(101̄0)-oriented RuB surface (space group P6₃/mmc, hexagonal), 7.4 Å thick by SevenNet-l3i5 (machine-learned potential) → surface energy 2.02 J m-2
(010)-oriented Zn₂SrCs₂Se₄ surface (space group C2/m, monoclinic), 6.3 Å thick by r²SCAN → surface energy 0.50 J m-2
(100)-oriented AlInSe₂ surface (space group P1̄, triclinic), 14.8 Å thick by r²SCAN (remark: doubtful: it includes the strain energy of another functional's geometry) → surface energy 0.47 J m-2
(101̄0)-oriented Al₃FeLa₃Si₂ surface (space group P6̄2m, hexagonal), 18.3 Å thick by GGA-PBEsol → surface energy 1.16 J m-2
MnPt7Si2 (space group I4/mmm), (100) surface, 7.9 Å film by r²SCAN (remark: not the ground state) → surface energy 1.93 J m-2
Sr2Cu2ZnO2Se2 (space group I4/mmm), (100) surface, 8.1 Å film by LDA (remark: doubtful: it includes the strain energy of another functional's geometry) → surface energy 1.13 J m-2
Cs2AuMnBr6 (space group I4/mmm), (100) surface, 7.7 Å film by r²SCAN → surface energy 0.13 J m-2
(110)-oriented Pt₂HfMgSb₂ surface (space group I4̄2d, tetragonal), 6.7 Å thick by r²SCAN → surface energy 1.33 J m-2
(010)-oriented Li₃SbNi₂O₆ surface (space group C2/m, monoclinic), 8.9 Å thick by r²SCAN → surface energy 1.36 J m-2
(100)-oriented PdSc₂Si₂ surface (space group P4/mbm, tetragonal), 6.3 Å thick by TM (remark: doubtful: it includes the strain energy of another functional's geometry) → surface energy 1.99 J m-2
(112̄0)-oriented WSiC₂ surface (space group R3m, rhombohedral), 6.2 Å thick by LDA (remark: doubtful: it includes the strain energy of another functional's geometry) → surface energy 2.44 J m-2
(010)-oriented Sr₄BaO₅ surface (space group C2/m, monoclinic), 5.5 Å thick by HSE → surface energy 1.28 J m-2